{"formula": "Ag6AlSn3", "sg": "Cm", "xc": "TM", "remark": "doubtful", "density of states within about 0.2 eV of the Fermi level [states/eV per atom]": 0.301}
{"formula": "PdCdIn4", "sg": "P4/mmm", "xc": "PET-OMat-S (machine-learned potential)", "formation energy [eV/atom]": -0.19}